## As1 F6 Li1 Rb2 (space group Fm3̄m), -2.4% uniaxial strain along [001]
DFT (PBEsol) results
remark: doubtful
orientationally averaged effective hole mass (harmonic average): 2.343 m_e